DFT results

[MACE-MPA-0+D3(BJ) (machine-learned potential)] HfSSe (P3m1), under biaxial strain of -2.4% in the (0001) plane: lowest ω_opt(Γ) (< 0 if imaginary) = 133.7 cm-1
[r²SCAN] PtPd2 (I4/mmm): lowest ω_opt(Γ) (< 0 if imaginary) = 112.5 cm-1
[SevenNet-l3i5 (machine-learned potential)] Hf3P2S3 (P-62m): lowest ω_opt(Γ) (< 0 if imaginary) = 20.44 cm-1
[PBE+D3(BJ)] MoSSe (P-3m1), +4.5% uniaxial strain along [0001], other dimensions held: lowest ω_opt(Γ) (< 0 if imaginary) = 22.45 cm-1, orientationally averaged electronic relative permittivity εr,∞ = 12.60